Computed values

## free-standing (001) slab of monoclinic (P21/c) ZrO2 with 6 cation layers, both in-plane lattice parameters strained by +1.5%, bare faces
r²SCAN+rVV10 results
remark: not checked against measurements
spacing between cation layers 1 and 2 (counted from the surface, mean of both faces): 2.631 Å
spacing between cation layers 2 and 3 (counted from the surface, mean of both faces): 2.616 Å
spacing between cation layers 3 and 4 (counted from the surface, mean of both faces): 2.610 Å

## a free-standing (100) film of 2 cation layers cut from polar orthorhombic (Pca21) HfO2, polar axis c, bare
r²SCAN+rVV10 results
remark: not checked against measurements; the film left that phase as it relaxed, and what it became depends on the search
spacing between cation layers 1 and 2 (counted from the surface, mean of both faces): 2.709 Å

## free-standing (111) slab of monoclinic (P21/c) Hf0.5Zr0.5O2 with 5 cation layers, hafnium and zirconium in alternating planes, 1 × (replacement of 3 O with 2 N) on each side per 49 Å² surface cell
r²SCAN+rVV10 results
remark: not checked against measurements
spacing between cation layers 1 and 2 (counted from the face with the higher vacuum level): 2.797 Å
spacing between cation layers 2 and 3 (counted from the face with the higher vacuum level): 2.825 Å
spacing between cation layers 3 and 4 (counted from the face with the higher vacuum level): 2.830 Å
spacing between cation layers 4 and 5 (counted from the face with the higher vacuum level): 2.753 Å